With r²SCAN with HSE06 band edges, we obtain for substitutional manganese on the zinc site (Mn(Zn)) in GaN4PZn2 (space group I-4) (site 2a at 0 0 0) a photoluminescence linewidth at 300 K for recombination of a conduction-band electron with the defect in charge state +1 of 0.52 eV.

With HSE06 hybrid DFT, we obtain for substitutional boron on the silicon site (B(Si)) in α-quartz silicon(IV) oxide (space group P3221) (remark: further charges may be stable) a photoluminescence linewidth at 300 K for recombination of a conduction-band electron with the defect in charge state 0 of 0.98 eV.

Calculations on substitutional lithium on the zinc site (Li(Zn)) in barium zinc diphosphate (space group P-1) with r²SCAN with HSE06 band edges (remark: further charges may be stable) yield a photoluminescence linewidth at 300 K for recombination of a conduction-band electron with the defect in charge state 0 of 0.81 eV.

With r²SCAN with HSE06 band edges, we obtain for substitutional aluminum on the zirconium site (Al(Zr)) in barium zirconium oxide (space group R-3c) (remark: further charges may be stable) a photoluminescence linewidth at 300 K for recombination of a conduction-band electron with the defect in charge state 0 of 0.66 eV.